Compound, Symmetry, Case, Functional, Remark, Formation energy E_f [eV]
CsGeBrI2, P1, "neutral Ge vacancy (VGe), relative to the pure elements, supercell of 30 atoms", PBEsol, doubtful, 1.11
GaB4P4Sb, I-4, "neutral Ga-on-Sb antisite, 40-atom cell, from the pure elements", PBEsol, -, 1.50